We ran r2SCAN+U on MoPb$_2$KF$_8$ (space group P2/m) and found that its K-site V$_{zz}$ is -1.96 ×10²¹ V/m², its electric field gradient asymmetry η at the potassium nucleus is 0.28, its K quadrupolar coupling magnitude is 2.86 MHz, its position of the highest-frequency peak in the potassium NQR spectrum is 1.45 MHz, its Pb-site V$_{zz}$ is 17.1 ×10²¹ V/m² and its electric field gradient asymmetry η at the lead nucleus is 0.92.